Calculated properties

DFT-r2SCAN run on Ti3PdPt3AlGe4 (R3m) finished: E_f = -0.8 eV per atom
DFT-r2SCAN run on HfH2S (Pmmn) finished: E_f = -0.9 eV per atom
r2SCAN+rVV10 run on CsTcO2F4 (Cm) finished: E_f = -2.3 eV per atom
DFT-r2SCAN run on Ni27Bi15S16 (Pm) finished: E_f = -0.3 eV per atom
DFT-r2SCAN run on CaY3Si4 (Pmmn) finished: E_f = -0.8 eV per atom
HSE06+D3 run on cadmium indium selenide (R-3m) finished: E_f = -0.6 eV per atom
DFT-r2SCAN run on technetium dinitride (Pa-3) finished: E_f = 0.4 eV per atom
DFT-r2SCAN run on CoAsP (Pbca) finished: E_f = -0.4 eV per atom